Computed values

crystal	symmetry	system	method	remark	result
silver gold fluoride Ag₄AuF₅	Immm, No. 71	-	DFT-r2SCAN	-	Ag–F nearest-neighbor distance 2.09 Å; Ag–Au nearest-neighbor distance 2.64 Å
lanthanum manganese carbide La₃MnC₃	Cmcm, No. 63	-	DFT-r2SCAN	-	density of states at the Fermi energy 0.44 per eV per atom
V3WIr6	P21/m	-	DFT-r2SCAN	-	V–Ir nearest-neighbor distance 2.63 Å; d_NN(Ir–Ir) 2.66 Å; V–W nearest-neighbor distance 2.69 Å
calcium yttrium iridium oxide CaY₂IrO₆	P2₁/c, No. 14	-	DFT-r2SCAN	-	11 component of the elastic stiffness tensor in Voigt notation 243 GPa; 12 component of the elastic stiffness tensor in Voigt notation 130 GPa; 13 component of the elastic stiffness tensor in Voigt notation 101 GPa; 22 component of the elastic stiffness tensor in Voigt notation 261 GPa; 23 component of the elastic stiffness tensor in Voigt notation 119 GPa; 33 component of the elastic stiffness tensor in Voigt notation 173 GPa
Ba₃AsN	P6₃/mmc, No. 194	-	r²SCAN+rVV10 shifted to the HSE06 gap	-	static refractive index n(0) 2.91; ε_inf 8.44; refractive index at 589 nm 3.56; zero-frequency electronic birefringence Δn(0) 0.117; double refraction for 589 nm light 0.055; direct absorption edge (α = 1 μm⁻¹) 1.70 eV
sodium yttrium tin sulfide Na₂Y₂SnS₆	C2/m, No. 12	-	DFT-HSE06	-	theoretical electronic band gap 2.35 eV
Cs₂Li₂HfPo₄	C222, No. 21	-	r²SCAN+rVV10	-	Hf–Po nearest-neighbor distance 2.80 Å; Li–Po nearest-neighbor distance 2.88 Å; Cs–Po nearest-neighbor distance 4.02 Å
C₁₄H₂₀O₆	P1̄, No. 2	-	r²SCAN+rVV10	-	44 component of the elastic stiffness tensor in Voigt notation 3.3 GPa; 55 component of the elastic stiffness tensor in Voigt notation 3.7 GPa; 66 component of the elastic stiffness tensor in Voigt notation 9.4 GPa; 14 component of the elastic stiffness tensor in Voigt notation -0.9 GPa; 15 component of the elastic stiffness tensor in Voigt notation 0.8 GPa; 16 component of the elastic stiffness tensor in Voigt notation 0.6 GPa
LaHfPd₆ intermetallic	P4/mmm, No. 123	-	DFT-r2SCAN	-	hyperbolic window width 0.00 eV; average interband ε₂ between 800 and 2500 nm 7.7
MgPd5Zn4	P4/mmm	-	DFT-r2SCAN	-	average Bader charge of Mg 1.57 e; average Bader charge of Pd -0.69 e; average Bader charge of Zn 0.47 e
Y4SnSbTe2	P2/m	-	r²SCAN+rVV10	-	mean Bader basin volume V_Bader of Y 17.2 Å^3; mean Bader basin volume V_Bader of Sn 42.0 Å^3; mean Bader basin volume V_Bader of Sb 41.9 Å^3; mean Bader basin volume V_Bader of Te 42.0 Å^3
K2ZnO2	Ibam	-	DFT-r2SCAN	-	c-axis electron effective mass 0.36 m₀; electron effective mass along a 0.39 m₀; effective electron mass in the b direction 0.45 m₀
C₁₀H₁₇NO₃S	P1̄, No. 2	-	r²SCAN+rVV10	-	splitting of the top two valence bands 0.15 eV
LiFe₂OF₅	Pc, No. 7	-	r²SCAN+U	-	electron DOS mass m_de 16 m₀; effective DOS N_c (T = 300 K) 1.6e+21 per cm³; energy difference from the first conduction band to the next with the same spin 0.00 eV; ΔE from CBM to opposite-spin CBM 0.10 eV; hole effective mass m_h* 7.3 m₀; m_dh* 7.1 m₀
magnesium gallium chromium selenide Mg₃Ga₂Cr₁₂Se₂₄	I4̄m2, No. 119	-	DFT-r2SCAN	-	Se 4p-band center vs. VBM (occupied states) -2.86 eV
La₆BO₆N₃	Cmcm, No. 63	-	DFT-r2SCAN	-	average Bader charge of La 2.04 e; average Bader charge of B 2.14 e; average Bader charge of O -1.39 e; average Bader charge of N -2.00 e
Na₃CrSiO₄(CO₃)	P2₁/m, No. 11	-	r²SCAN+U	-	cell volume per atom 11.4 Å3/atom
ZnMnIn4S8	Cm	-	DFT-HSE06	-	theoretical electronic band gap 1.65 eV
silver tin telluride Ag₆SnTe₄	Fmm2, No. 42	-	r²SCAN+rVV10	-	per-atom electron population of the occupied Ag(4d) states 9.9; band center ε_4d − E_F of occupied Ag states -4.64 eV; per-atom electron population of the occupied Sn(5s) states 1.9; band center ε_5s − E_F of occupied Sn states -6.35 eV; per-atom electron population of the occupied Sn(5p) states 2.0; per-atom electron population of the occupied Te(5s) states 1.8
potassium titanium sulfide KTiS₂	R3m, No. 160	-	DFT-r2SCAN	-	modulus of rigidity 36.8 GPa; Young's modulus 91.3 GPa; ν 0.24; crystal density 2.98 g/cm3; modulus of hydrostatic compression 58.2 GPa; A_U 0.07
C10H8ClN	Pca21	-	DFT-HSE06	-	theoretical direct band gap 3.83 eV; bandgap calculated with spin–orbit coupling (SOC) 3.83 eV
IrPd2Zn5	I4/mmm	-	DFT-r2SCAN	-	interband part of Im ε(ω) at a photon energy of 0.5 eV 72; interband part of Im ε(ω) at a photon energy of 0.75 eV 60; interband part of Im ε(ω) at a photon energy of 1 eV 32; interband part of Im ε(ω) at a photon energy of 1.25 eV 25; interband part of Im ε(ω) at a photon energy of 1.5 eV 28; interband part of Im ε(ω) at a photon energy of 2 eV 14
potassium neptunium plutonium bromide K₂NpPuBr₈	P1̄, No. 2	-	r²SCAN+rVV10	-	magnetization 0.24 T
Zr₅Ge₃B	P6₃/mcm, No. 193	-	DFT-r2SCAN	-	density of states at the Fermi energy 0.54 per eV per atom
ZrNiAl-type TbPdAl	-	-	DFT-r2SCAN	metallic, and in good metals electrons carry most of the heat	κ_el at 300 K from the Wiedemann–Franz relation 19 W/mK; bulk modulus divided by modulus of rigidity 2.88; longitudinal wave speed c_L 4.26 km s⁻¹; shear sound velocity 2.08 km s⁻¹; v_m 2.33 km s⁻¹; Debye temperature T_D 257 K; theoretical minimum κ_L 0.64 W/mK
potassium copper plutonium telluride KCuPu₂Te₄	Cmcm, No. 63	-	r²SCAN+rVV10	-	theoretical electronic band gap 0.43 eV
LaMn₆Ga₂Sn₄ intermetallic	P6/mmm, No. 191	-	DFT-r2SCAN	-	ΔH_f -0.22 eV/atom
thallium lanthanum plutonium selenide Tl₂LaPuSe₄	P2/m, No. 10	-	r²SCAN+rVV10	-	Pu-projected spin moment magnitude from a calculation with spin-orbit coupling 4.67 Bohr magnetons
K5OsO6	C2/m	-	DFT-r2SCAN	-	energy above the convex hull 0.0 meV per atom; cohesive energy 4.00 eV/atom; crystal density 4.04 g/cm3; ΔH_f (incl. SOC) -1.548 eV/atom
calcium nickel ruthenium carbide Ca₄Ni₂RuC₅	C2/m, No. 12	99Ru Mössbauer resonance	DFT-r2SCAN	-	Ru IS vs. Ru metal -0.11 mm/s; Ru quadrupole interaction eQV_zz -1.53 mm/s; V_zz at the Ru nucleus -19.8 ×10²¹ V/m²; asymmetry parameter η of the Ru EFG tensor 0.92
Tl₂Cu₃(AsF₆)F₆	R3̄m, No. 166	-	DFT-HSE06	-	theoretical electronic band gap 0.00 eV
Co2TeO3	C2/c	-	r²SCAN+U shifted to the HSE06 gap	-	refractive index at 17° from [001] at a wavelength of 589 nm 2.23; refractive index for 589 nm light polarised parallel to the b-axis 2.55; refractive index at 589 nm for light polarized at 15° to a 2.81